Mn₃Sr₅O₁₂F in #176 by r2SCAN+U -> Mn 3d electron count per atom (filled states) 4.8, centroid of the occupied Mn 3d PDOS (E_VBM = 0) -4.38 eV, O 2p electron count per atom (filled states) 5.0, centroid of the occupied O 2p PDOS (E_VBM = 0) -2.94 eV, F 2p electron count per atom (filled states) 5.8, centroid of the occupied F 2p PDOS (E_VBM = 0) -3.61 eV